At the LDA level, titanium cobalt nickel silicide (Ti2Co2NiSi4) [P-3m1] shows an average DOS within approximately ±0.4 eV of the Fermi level of 0.453 states/eV per atom.